DFT results

* Li4AgCl5 (Immm): PBE calculated E_g^dir 3.523 eV
* hexagonal InGaSe2 (P-6m2, No. 187): PBE+D3(BJ) calculated E_g^dir 0.400 eV
* MgY2H8, two-dimensional crystal: r2SCAN calculated E_g^dir 3.197 eV
* β-cuprous chloride, -1% [1-100] uniaxial strain: PBE+D3(BJ) calculated E_g^dir 1.074 eV; vs expt.: unstrained CuCl (sphalerite, F-43m): band gap 3.4 eV (4.2 K, direct)
* PbSi5C6 (P3m1): GW (G₀W₀@PBEsol) calculated E_g^dir 1.701 eV
* orthorhombic Cd4PTe2Br (Pmm2, No. 25), +1.6% [100] uniaxial strain: PW91 calculated E_g^dir 0.379 eV
* germanium(II) sulfide, two-dimensional crystal: HSE06 calculated E_g^dir 3.531 eV
* rock-salt SrS (Fm-3m), at 1.5 GPa: GW (G₀W₀@PBE) calculated E_g^dir 4.534 eV; vs expt.: SrS (NaCl type, Fm-3m) at ambient pressure: smallest direct gap 4.83 eV (single crystal, 2 K, direct gap at X point)